crystal; system; theory; remark; Ru 3d5/2 core-level binding energy relative to EF (calibrated against one experimental peak) [eV]; binding energy offset of the ruthenium 3d5/2 photoemission peak from the substrate's own peak [eV]; initial-state term of ΔEB(Ru 3d5/2) relative to the substrate line [eV]; final-state contribution to the Ru 3d5/2 core-level shift relative to the substrate peak [eV]
(2×2)-O/Ru(0001) (0.25 ML, hcp hollow); "surface Ru atom (bonded to O and 9 Ru, and to C of the adsorbate; 1.0 Å below the adsorbate-free surface's top heavy atom; one of 2 alike) beside reacted ZnEt2 (split into C2H5Zn (on Ru) and C2H5 (on Ru)), coverage 0.57 per nm²"; r2SCAN ΔSCF on r2SCAN+rVV10 geometries; "its lab check passed, but had no case like this; other products may be lower"; 280.16; 0.17; 0.17; 0.00